Simulation summary

According to LDA, Ag2Th in #191 (remark: doubtful) has a D(E) averaged from about 0.2 eV below to about 0.2 eV above EF of 0.579 states/eV per atom.
According to SCAN, the MoIrO5 (110) surface in #38 (t_film = 6.8 Å) has a D(E) averaged from about 0.2 eV below to about 0.2 eV above EF of 0.292 states/eV per atom.